an As dangling bond (backed by three Ga) near the interface of HfO2 on GaAs(110), 1.3 Å into the GaAs from interface 1, the upper (110) face of GaAs against HfO2, total charge 0, reaction: As• + HF → As-F + H | r2SCAN+rVV10 (remark: one path at one site in one model; the released atom ends up bonded, not free; an end point may not be fully relaxed; may include a change elsewhere in the stack; more than one step, with one saddle converged; not checked against measurements) | energy of the transition state relative to the neutral passivated site alone and a free H atom: -0.29 eV